First-principles data

Compound	Symmetry	Theory	Elastic tensor component C44 [GPa]	Elastic tensor component C55 [GPa]	Elastic tensor component C66 [GPa]
SrAg2SiSe4	#23	r2SCAN+rVV10 and r2SCAN	18.4	18.5	20.0